DFT results

- TaVRuAl in F-43m, (110) surface, 8.7 Å film: r2SCAN net moment 0.6 μB/atom
- Ca2AlGeP in P21/m, neutral Ge vacancy, 30-atom cell, from the pure elements: PBEsol (remark: doubtful: it relaxed to a cell whose proportions differ from the given one's by over 8%) defect formation energy 2.2 eV
- NaSrCuF6 in P312, neutral interstitial argon atom (Ar_i), 27-atom supercell, referenced to the pure elements: PET-OMat-S (machine-learned potential) defect formation energy 1.6 eV
- CdGa2HfO6 in P-3m1, (11-20) surface, 3.4 Å film: PBEsol surface energy 0.6 J/m2
- K3Ag3Sb2 in R-3m, neutral Sb vacancy, 32-atom cell, from the pure elements: PET-OMat-S (machine-learned potential) defect formation energy 1.8 eV
- Ba6Pt2Au in P-31m, neutral platinum monovacancy (V_Pt), 27-atom supercell, referenced to the pure elements: PBEsol (remark: doubtful) defect formation energy 1.7 eV
- monoclinic Y2O3 in C2/m, Ta substituting for Y (site 2 of 3), 1 in 18: PBEsol substitution energy 5.0 eV
- Rb2CdPb in Cmcm, In substituting for Pb, 1 in 8: HSE06 substitution energy 0.7 eV
- CsAgTeS3 in P21/c, magnesium on the silver site (Mg_Ag), site fraction 1/4: PBEsol largest spin moment on one atom 0.069 μB
- double perovskite MgLa2IrO6(010) surface, 11.2-Å-thick slab: r2SCAN+D3(BJ) electron affinity 4.3 eV
- Pd2As in Cc, neutral Pd vacancy (next to 4 As and 8 Pd), 36-atom cell: r2SCAN density of states within about 0.4 eV of the Fermi level 0.371 states/eV per atom
- Ti2AlN in R3m: optPBE-vdW density of states within about 0.4 eV of the Fermi level 0.467 states/eV per atom
- ordered Ga0.4Al0.6As0.2Sb0.8(010) surface in Cm, 4.3-Å-thick slab: PBEsol surface energy 0.5 J/m2
- NbMoCo4(10-10) surface in P-3m1, 4.0-Å-thick slab: HSE06 density of states within about 0.2 eV of the Fermi level 0.351 states/eV per atom, spin polarisation near the Fermi level -0.53 %
- Pd2OCl2 in I41/amd, neutral Pd vacancy, 30-atom cell: rev-vdW-DF2 (remark: doubtful: the moment doesn't fit the electron count, so bands are partly filled on this k-mesh) net spin moment of the cell 1.781 μB, largest spin moment on one atom 0.325 μB
- Cs8Al8AsTe15 in P1: PBEsol theoretical widest gap near the Fermi level 1.664 eV, theoretical gap between filled and empty levels 0.418 eV